{"compound": "triclinic Cs3CuO3", "space_group": "P-1, no. 2", "method": "r²SCAN", "shear modulus [GPa]": 12, "Young's modulus of elasticity [GPa]": 31}
{"compound": "MnFeO2", "space_group": "I-42d", "method": "r2SCAN+U", "shear modulus [GPa]": 17, "Young's modulus of elasticity [GPa]": 48}
{"compound": "Zr8C3O2", "space_group": "C2/m", "method": "r²SCAN", "shear modulus [GPa]": 95, "Young's modulus of elasticity [GPa]": 239}
{"compound": "Mn3VS4", "space_group": "Pm-3m", "method": "r2SCAN+rVV10", "shear modulus [GPa]": 53, "Young's modulus of elasticity [GPa]": 133}
{"compound": "rhombohedral AgSc2AsTe2", "space_group": "R-3m, no. 166", "method": "r2SCAN+rVV10", "shear modulus [GPa]": 32, "Young's modulus of elasticity [GPa]": 83}
{"compound": "triclinic Tl2PdAs4Se6S2", "space_group": "P-1, no. 2", "method": "r2SCAN+rVV10", "shear modulus [GPa]": 9, "Young's modulus of elasticity [GPa]": 24}
{"compound": "rhombohedral TlDySe2", "space_group": "R-3m, no. 166", "method": "r2SCAN+rVV10", "shear modulus [GPa]": 27, "Young's modulus of elasticity [GPa]": 69}
{"compound": "rhombohedral ordered ZnGa0.5Al0.5", "space_group": "R3m, no. 160", "method": "r2SCAN+rVV10", "shear modulus [GPa]": 16.7, "Young's modulus of elasticity [GPa]": 47.1}
{"compound": "hexagonal LaCd2", "space_group": "P6/mmm, no. 191", "method": "r²SCAN", "shear modulus [GPa]": 25, "Young's modulus of elasticity [GPa]": 63}
{"compound": "orthorhombic AgInTeSe", "space_group": "I212121, no. 24", "method": "r²SCAN", "shear modulus [GPa]": 14, "Young's modulus of elasticity [GPa]": 37}
{"compound": "β-LiAsSe2", "method": "r2SCAN+rVV10", "shear modulus [GPa]": 18, "Young's modulus of elasticity [GPa]": 43}
{"compound": "orthorhombic CrO2", "space_group": "Pbcn, no. 60", "method": "r²SCAN", "shear modulus [GPa]": 127, "Young's modulus of elasticity [GPa]": 325}
{"compound": "tetragonal TaZn2Al", "space_group": "P4/mmm, no. 123", "method": "r²SCAN", "shear modulus [GPa]": 95, "Young's modulus of elasticity [GPa]": 234}
{"compound": "orthorhombic CaSbS2F", "space_group": "Pca21, no. 29", "method": "r2SCAN+rVV10", "shear modulus [GPa]": 14, "Young's modulus of elasticity [GPa]": 37}
{"compound": "orthorhombic Ge4Se", "space_group": "Immm, no. 71", "method": "r²SCAN", "shear modulus [GPa]": 24, "Young's modulus of elasticity [GPa]": 61}
{"compound": "rhombohedral K2Cu3S2Br", "space_group": "R-3m, no. 166", "method": "r2SCAN+rVV10", "shear modulus [GPa]": 12, "Young's modulus of elasticity [GPa]": 29}
{"compound": "trigonal SrFe4O7", "space_group": "P312, no. 149", "method": "r²SCAN", "shear modulus [GPa]": 52, "Young's modulus of elasticity [GPa]": 138}
{"compound": "triclinic ordered Mg0.75Cd0.25Sb2", "space_group": "P1, no. 1", "method": "r2SCAN+rVV10", "shear modulus [GPa]": 14, "Young's modulus of elasticity [GPa]": 37}
{"compound": "monoclinic P4Se3", "space_group": "P21/m, no. 11", "method": "r2SCAN+rVV10", "shear modulus [GPa]": 7, "Young's modulus of elasticity [GPa]": 16}
{"compound": "InAlO3", "space_group": "Pnma", "method": "r²SCAN", "shear modulus [GPa]": 118, "Young's modulus of elasticity [GPa]": 301}
{"compound": "monoclinic CaB2O4", "space_group": "C2/c, no. 15", "method": "r²SCAN", "shear modulus [GPa]": 40, "Young's modulus of elasticity [GPa]": 104}
{"compound": "rhombohedral ZnBe15O16", "space_group": "R3m, no. 160", "method": "r²SCAN", "shear modulus [GPa]": 148, "Young's modulus of elasticity [GPa]": 361}
{"compound": "tetragonal La5Ir3", "space_group": "I-4, no. 82", "method": "r²SCAN", "shear modulus [GPa]": 16, "Young's modulus of elasticity [GPa]": 44}
{"compound": "trigonal Ge5Te6Cl8", "space_group": "P-3, no. 147", "method": "r2SCAN+rVV10", "shear modulus [GPa]": 4, "Young's modulus of elasticity [GPa]": 10}
{"compound": "tetragonal Ca2AlO4", "space_group": "I4/mmm, no. 139", "method": "r²SCAN", "shear modulus [GPa]": 67, "Young's modulus of elasticity [GPa]": 175}
{"compound": "trigonal TlIn5P6", "space_group": "P31m, no. 157", "method": "r2SCAN+rVV10", "shear modulus [GPa]": 32, "Young's modulus of elasticity [GPa]": 84}
{"compound": "GeSi2O6", "space_group": "P43212", "method": "r²SCAN", "shear modulus [GPa]": 35, "Young's modulus of elasticity [GPa]": 64}
{"compound": "orthorhombic Ba2MoO5", "space_group": "P212121, no. 19", "method": "r2SCAN+U", "shear modulus [GPa]": 40, "Young's modulus of elasticity [GPa]": 101}
{"compound": "trigonal Li3Cu2Zn4", "space_group": "P-3m1, no. 164", "method": "r²SCAN", "shear modulus [GPa]": 36, "Young's modulus of elasticity [GPa]": 94}
{"compound": "tetragonal Li3Pd2CuH9", "space_group": "P4/mmm, no. 123", "method": "r²SCAN", "shear modulus [GPa]": 43, "Young's modulus of elasticity [GPa]": 110}
{"compound": "rhombohedral MoBO3", "space_group": "R-3c, no. 167", "method": "r²SCAN", "shear modulus [GPa]": 77, "Young's modulus of elasticity [GPa]": 205}
{"compound": "LiMoF4", "space_group": "P21/c", "method": "r2SCAN+U+rVV10", "shear modulus [GPa]": 26, "Young's modulus of elasticity [GPa]": 69}